Simulation summary

PBEsol on HSE06 geometries run on wurtzite aluminium nitride, vacancy–Ga complex (V_Al–Ga_Al), charge -1, spin 1, about C1 symmetry, nucleus: N with 3 Al at 1.87 to 1.89 Å, with the most spin finished: ¹⁴N isotropic hyperfine coupling constant = 10.3 MHz, ¹⁴N dipolar HFCC A_dip (A∥ = A_iso + 2A_dip) = 14.4 MHz, C_Q(¹⁴N) = 4.10 MHz, atomic spin population (Voronoi partitioning) = 0.644 electrons
HSE06 on r²SCAN geometries run on amorphous In-Ga-Zn oxide (In:Ga:Zn = 1:1:2), O atom (bonded to 2 Ga and 1 Zn; 3.41 Å from the defect) at an O vacancy (charge +2; the missing O was bonded to 1 Ga and 2 Zn; nearest metals Zn at 2.4 Å, Zn at 2.5 Å, Ga at 3.0 Å, Zn at 3.1 Å and Ga at 3.3 Å) (remark: such values missed their lab check; a learned potential made the glass) finished: C_Q(¹⁷O) = 5.32 MHz
DD-PBE0 on HSE06 geometries run on cubic indium(III) phosphide [F4̄3m], P–P complex (P_In–P_In), charge -1, spin 1/2, about C1 symmetry, nucleus: P with 3 P at 2.22 to 2.26 Å, part of the defect, 4.81 Å from the atom with the most spin (remark: this charge is never the stable one) finished: atomic spin population (Voronoi partitioning) = 0.004 electrons
DD-PBE0 on HSE06 geometries run on 4H-SiC [P63mc], vanadium (V, which isn't a vacancy) on Si's site next to interstitial F, 4H polytype, charge -2, spin 1, on the hexagonal site of Si, about Cs symmetry, nucleus: Si with 4 C at 1.82 to 1.90 Å, 3.11 Å from the atom with the most spin, mean of 2 alike (remark: the isotropic part lacks core polarization) finished: ²⁹Si isotropic hyperfine coupling constant = -12.7 MHz, b(²⁹Si) (A∥ = a + 2b) = -0.67 MHz
HSE run on extra In atom at an interstitial site near the amorphous Al₂O₃/amorphous InGaZn₄O₇ interface, 4.6 Å into the amorphous Al2O3 from interface 1, bonded to 5 O at charge +3, bonded to 1 Al + 3 O at charge +1 (remark: one site in one model) finished: total spin magnetic moment (q = +3) = 0.00 Bohr magnetons, nearest-neighbor distance of the In atom, to O, charge state +3 = 2.051 angstrom, q_IAO(In), charge state +3 = 1.36 e
HSE06+rVV10 on r²SCAN+rVV10 geometries run on one V atom on suspended single-layer 1H-MoSe₂ with a vacancy cluster of one Mo plus three nearest-neighbour Se atoms, cut from the top face, adsorption from the upper side, 77 sheet atoms per supercell finished: HOMO level, with the atom-side vacuum level as zero = -5.70 eV, lowest unoccupied eigenvalue aligned to the electrostatic vacuum potential on the atom's side = -4.62 eV
HISS run on C dangling bond with three Si back-bonds and added OH near the SiO₂ interface on the polar faces of 4H-SiC, 0.9 Å inside 4H-SiC from interface 2, SiO₂/4H-SiC on the (0001̄) C face (remark: one site in one model; the site was built around H, so may be tight; a lower structure may be missing; its depth differs with its charge; not checked against measurements) finished: OH-radical binding energy (bound if >0), q = 0 before and after binding = 2.67 eV, binding energy (positive if bound) relative to a free OH radical (Fermi level at the VBM of 4H-SiC) = 2.67 eV, binding energy (positive if bound) relative to a free OH radical (Fermi level at mid-gap of 4H-SiC) = 2.67 eV, binding energy (positive if bound) relative to a free OH radical (Fermi level at the CBM of 4H-SiC) = 1.27 eV
HSE06 on r²SCAN geometries run on non-crystalline In-Zn oxide of metal composition In:Zn = 1:2, In atom (bonded to 6 O at 2.09 to 2.53 Å), melt-quench model no. 7, without defects (remark: such values missed their lab check, which had only other elements; a learned potential made the glass) finished: indium-115 quadrupolar coupling C_Q = 380 MHz
DD-PBE0 on HSE06 geometries run on h-boron nitride, Mg–B complex (Mg_B–B_N), at the measured lattice, charge 0, spin 1/2, about C1 symmetry, nucleus: N with 3 B at 1.44 to 1.45 Å, 3.15 Å from the atom with the most spin, mean of 2 alike finished: ¹⁴N isotropic hyperfine coupling constant = 3.57 MHz, ¹⁴N dipolar HFCC A_dip (A∥ = A_iso + 2A_dip) = 1.19 MHz, C_Q(¹⁴N) = -0.13 MHz, atomic spin population (Voronoi partitioning) = 0.022 electrons
r²SCAN on HSE06 geometries run on wurtzite GaN [P63mc], W on Ga's site, charge +2, spin 1/2, about Cs symmetry, nucleus: Ga with 4 N at 1.92 to 2.03 Å, 3.27 Å from the atom with the most spin, mean of 2 alike (remark: the isotropic part lacks core polarization; in a test radical the isotropic part was over 25% off the all-electron value) finished: isotropic hyperfine parameter a(⁶⁹Ga) = 49.3 MHz, dipolar hyperfine coupling T(⁶⁹Ga) (A∥ = A_iso + 2T) = 2.36 MHz
PBE0-D3(BJ)/SMD//B3LYP-D4 with no outer waters run on aqueous conversion of [Ta(C5H9NO2)(OH)5] (octahedral, singlet, ligand bound by 1 carboxyl O, protonated at amine N) to [Ta(C5H8NO2)(OH)4] (octahedral, singlet, ligand bound by 1 amine N and 1 carboxyl O), balanced by liquid water; ligand, in any protonation state: L-prolinate (remark: not checked against measurements) finished: standard free energy change ΔG° at 25 °C = -18.2 kJ/mol
ωB97X-D3(BJ) run on bimolecular gas-phase abstraction step Cl + RuH₂(PF₃)₄ → RuH(PF₃)₄ + HCl finished: Δ_rS(298 K, 1 bar) = 26.2 J/(mol K), ZPE contribution to the enthalpy of reaction = -4.5 kJ/mol
GGA-PBEsol run on single Pt adatom on graphene with its in-plane lattice constant expanded by 3% in both directions (remark: the same calculation in r2SCAN+rVV10 missed its lab check on barriers) finished: lowest-barrier direction's hop activation energy = 0.157 eV
GGA-PBEsol run on low-cristobalite SiO₂(101) (single-silanol coverage: 4.9 nm⁻²), band of the bend of OH bonded to Si (the higher in wavenumber of 2 such; one mode per cell) at the reacting site before the step In-O-H* + HfCl4 → In-O-HfCl3* + HCl (earlier: InMe3 binds at O-H and loses Me as CH4, then H2O replaces the grafted group's Me with OH, releasing CH4 (twice)), 1.6 nm² supercell (remark: not checked against measurements) finished: I_IR per cell (E ⊥ surface) = 28 km/mol
r²SCAN+rVV10 with PBEsol's Born charges and ε∞ run on perovskite BaZrO₃ supercell of 8 formula units with 1 Zr replaced by In and another 1 by Ta, most stable configuration found, fully relaxed (zero stress), space group P1̄, a ≤ b ≤ c in pseudocubic setting, single domain, clamped, 0 K (remark: this method missed its lab check; its symmetry isn't settled) finished: smallest eigenvalue of the static dielectric tensor = 43.5, intermediate principal component of the diagonalized static dielectric tensor = 52.9, static relative permittivity ε_r (maximum principal value) = 53.7
r²SCAN molecular dynamics run on initially bare β-Si3N4(10-10), then modified (added HF: 0.8 per nm²), recoil ejection of H from the surface, H recoil perpendicular to and away from the surface, site 1.33 Å below the outermost atom, 1 H–N surface bond, cell area 1.32 nm², 0 K (remark: not checked against measurements) finished: estimated outward translational energy of the desorbed H atom after a recoil of 4.832 eV = 0.07 eV, estimated outward translational energy of the desorbed H atom after a recoil of 6.222 eV = 1.69 eV
HSE06 ΔSCF on r²SCAN+rVV10 geometries run on Ge(100)-(2×1), with one OH and one H on each dimer, and every OH on the same side of the row, C atom (in C11H24HfN3; bonded to 3 H and N; one of 6 alike) of reacted HfCp(NMe2)3 (turned into C11H24HfN3 (with H from the slab, on O)), coverage 0.78 per nm² (remark: not checked against measurements; other products may be lower) finished: ΔE_B(C 1s) relative to C bound to one N and 3 H in gaseous (C5H5)Hf[N(CH3)2]3 = -0.70 eV
r²SCAN run on non-crystalline In-Zn oxide of metal composition In:Zn = 1:3, O atom (bonded to 1 In and 3 Zn; 2.75 Å from the defect) at an O vacancy holding two H (charge +2; as one H on metal and a hydroxyl; the missing O was bonded to 3 In and 1 Zn; nearest metals Zn at 1.7 Å, In at 2.0 Å, In at 2.6 Å, In at 3.0 Å and In at 3.6 Å) (remark: not checked against measurements; a learned potential made the glass; without the cell's charged background, about 0.2 eV higher per unit of positive charge; with the core hole its sign may differ) finished: O 1s XPS binding energy shift (initial-state approximation) referenced to the mean of all O sites in the defect-free film = -0.36 eV, O 1s BE shift (initial state only, same atom, defective minus pristine) = -0.16 eV
r²SCAN run on non-crystalline In-Zn oxide of metal composition In:Zn = 2:1, In atom (bonded to 4 O; 3.56 Å from the defect) at an O vacancy holding one H (charge +1; as H on metal; the missing O was bonded to 4 In; nearest metals In at 1.9 Å, In at 2.4 Å, In at 2.4 Å, In at 2.8 Å and Zn at 3.5 Å) (remark: not checked against measurements; a learned potential made the glass; without the cell's charged background, about 0.2 eV higher per unit of positive charge; with the core hole its sign may differ) finished: In 1s XPS binding energy shift (initial-state approximation) referenced to the mean of all In sites in the defect-free film = 0.56 eV, In 1s BE shift (initial state only, same atom, defective minus pristine) = 0.18 eV
PBEsol ΔSCF on r²SCAN+rVV10 geometries run on Si(100)-(2×1) with two F atoms per dimer, one at each end, C atom (in C2H4; bonded to 2 H and C, and to Si of the surface; one of 2 alike) of reacted C2H4 (inserted into a surface Si-Si bond), surface coverage 0.85 nm⁻² (remark: not checked against measurements; other products may be lower) finished: C 1s core-level shift with respect to C bound to 2 H and another C in gaseous C₂H₄ = -0.48 eV
ωB97X-D3(BJ) run on the gas-phase oxidative addition Mo(EtCp)2 + Si2H6 → Mo(EtCp)2(SiH3)2 finished: S(TS) − S(separated reactants) at 298 K and 1 bar on the triplet path = -181.8 J/(mol K), ΔZPVE from separated reactants to the transition state on the triplet PES = 7.3 kJ/mol
optB88-vdW//rev-vdW-DF2 run on splitting of surface-bound SiH₃CH₃ into adsorbed SiH₂CH₃ and one hydrogen adatom on the silicon-terminated (101̄2) face of TaSi₂ precovered with 15.7 fluorine atoms per square nanometer, 1.53 nm² surface supercell (remark: the same calculation in rev-vdW-DF2 missed its lab check on clean surfaces' barriers; the layer has a lower arrangement that the search missed; the surface itself rearranges; counts from the reactant's rearranged layer; the search may have missed a lower arrangement of the layer; may include a further rebuilding of the surface; it binds differently on the clean surface) finished: ΔE_a,app (covered − clean), with gas-phase reference states = 0.79 eV
HSEsol run on β-gallia, Si–Mg complex (Si_Ga–Mg_Ga), energetically preferred configuration in each charge state (remark: not checked against measurements) finished: minimum principal component of the elastic dipole tensor for q = 0 (positive = expansive) = -4.1 eV, second-largest principal component of the elastic dipole tensor for charge state 0 (positive if the defect expands the lattice) = -2.1 eV, largest principal value of the elastic dipole tensor in charge state 0 (positive for lattice expansion) = -0.5 eV
LAK on r²SCAN geometries run on non-crystalline In-Ga oxide of metal composition In:Ga = 1:1, O atom (bonded to 2 In and 1 Ga; 2.77 Å from the defect) at an O vacancy (charge 0; the missing O was bonded to 2 In and 2 Ga; nearest metals Ga at 1.3 Å, In at 1.9 Å, In at 2.2 Å, Ga at 2.6 Å and Ga at 3.6 Å) (remark: such values missed their lab check; a learned potential made the glass) finished: C_Q(¹⁷O) = 3.93 MHz